Computed values

[r²SCAN with HSE06 band edges] hafnium(IV) silicate in I41/amd, interstitial Co atom (remark: a lower state may be missing): no-phonon line energy for electron trapping by the defect in charge state +2 = 4.41 eV, Franck–Condon relaxation energy on electron trapping by the +2 charge state = 1.08 eV, mean phonon energy Eph for capture of an electron by the +2 charge state = 69 meV, Huang–Rhys factor (lower bound) for electron capture in the +2 charge state = 15.5, classical ΔEb for nonradiative electron capture at charge +2 = 2.57 eV, emission bandwidth at room temperature for electron capture by a center of charge +2 = 0.69 eV
[DD-RSH-CAM] ordered In0.25Al0.75P in P-43m, Cu at the Al position, ordered phase of the alloy (remark: this method missed its lab check on levels): no-phonon line energy for electron trapping by the defect in charge state -1 = 0.69 eV, Franck–Condon relaxation energy on electron trapping by the -1 charge state = 0.15 eV, mean phonon energy Eph for capture of an electron by the -1 charge state = 33 meV, Huang–Rhys factor (lower bound) for electron capture in the -1 charge state = 4.6, classical ΔEb for nonradiative electron capture at charge -1 = 0.46 eV, free-to-bound emission peak (radiative electron capture, initial q = -1) = 0.53 eV